DFT results

a-Ga-Zn-O (cation ratio Ga:Zn = 1:1), O atom (bonded to 1 Ga and 3 Zn; to 1 Ga and 2 Zn without the defect; 2.04 Å from the defect) at interstitial H (charge -1; as a hydroxyl; nearest metals Ga at 2.5 Å, Zn at 2.6 Å, Zn at 2.8 Å, Zn at 2.8 Å and Ga at 3.1 Å) / r²SCAN (remark: such values missed their lab check; a learned potential made the glass; metals trap two of the electrons; includes a lasting rearrangement of the glass) / quadrupole coupling C_Q of ¹⁷O 5.82 MHz / field-gradient asymmetry η 0.49